Q: What does HSE06 give for P substituting for C (site 1 of 2) in Nb4GaC3 (P63/mmc) (4.17% P)?
A: The N(E) within ~0.4 eV of E_F is 0.253 states/eV per atom.

Q: What does GAM give for hexagonal RuIr(112̄0) surface (P6̄m2, hexagonal) (6.8 Å thick) (remark: doubtful: it includes the strain energy of another functional's geometry)?
A: The surface energy σ is 3.4 J/m^2.

Task: estimate the MS-B86bl result for rhombohedral RbNdO₂(112̄0) surface (R3̄m, rhombohedral) (3.6 Å thick).
Answer: surface energy σ 0.4 J/m^2

Task: estimate the HSE06 result for a (101̄0)-oriented film of ScAuSn (thickness ≈ 8 Å, indices referred to the ordered cell, Ag substituted for the outermost Au).
Answer: work function Φ 4.3 eV

Q: What does CHGNet 0.3.0 (machine-learned potential) give for orthorhombic Rh₂Sn₃Pb (Fmm2, orthorhombic)?
A: The atomic volume is 21 A^3/atom.

Q: What does HSE06 give for Pt substituting for Cu (next to 7 Cu, 2 Ni and 3 Zn) in NiCu7Zn4 (P-1) (1 in 14)?
A: The N(E) within ~0.4 eV of E_F is 0.259 states/eV per atom.

Q: What does HISS give for monoclinic MnAu₈Cu₂ (C2/m, monoclinic)?
A: The net magnetization is 0.4 μB per atom.

Task: estimate the PBEsol+DMFT result for triclinic PbFe₂P₄O₁₄ (P1̄, triclinic) (remark: not the ground state).
Answer: largest long-lived d-shell local moment in the paramagnetic state 4.725 Bohr magnetons and largest instantaneous d-electron local moment 4.750 Bohr magnetons

Q: What does PET-OMat-S (machine-learned potential) give for monoclinic Sn₂Ge₈S₂TeSe₇ (Pm, monoclinic)?
A: The atomic volume is 25 A^3/atom.

Q: What does LDA give for the neutral point defect V_As (site 2 of 2) in tetragonal GaAl₄P₂As₃ (I4̄m2, tetragonal) (supercell of 50 atoms) (remark: doubtful: the moment doesn't fit the electron count, so bands are partly filled on this k-mesh)?
A: The total magnetic moment per cell is 0.851 Bohr magnetons and the largest atomic spin magnetic moment is 0.037 Bohr magnetons.

Q: What does HSE06 give for the point defect Ti_Sn in orthorhombic AgBiSnS₄ (Imma, orthorhombic) (1/4 substitution)?
A: The calculated maximum gap around the Fermi energy is 0.770 eV and the calculated HOMO-LUMO gap is 0.770 eV.

Q: What does r2SCAN give for the point defect Cl_Te (site 3 of 4) in monoclinic CsTe₄ (P2₁/c, monoclinic) (1/32 substitution)?
A: The lattice parameter a is 7.973 Å, the cell parameter along the b axis is 7.391 Å, the cell length c is 14.39 Å and the relative change in volume per atom is -0.502 %.

Task: estimate the r2SCAN result for the (001) surface of PbTe2 (Pa-3) (7.6 Å film).
Answer: E_vac − E_VBM 4.5 eV

Q: What does r2SCAN give for tetragonal TaNi₇As₂(1 0 0) surface (I4/mmm, tetragonal) (3.7 Å thick)?
A: The average nearest-neighbor distance is 2.314 Å, the z_max − z_min of the slab's atomic positions is 1.935 Å and the shortest interatomic distance is 2.238 Å.

Task: estimate the MACE-MPA-0 (machine-learned potential) result for orthorhombic VCoNi (Imm2, orthorhombic) (remark: doubtful: the cell and its end members may not have kept one structure).
Answer: energy of mixing ΔE_mix (reference states: VNi₂ and VCo₂, both in space group Immm) 26.11 meV per atom

Q: What does vdW-DF-C09 give for Co substituting for Hf in cotunnite HfO2 (Pnma) (25% Co)?
A: The total magnetic moment per cell is 1 Bohr magnetons and the largest atomic spin magnetic moment is 0.792 Bohr magnetons.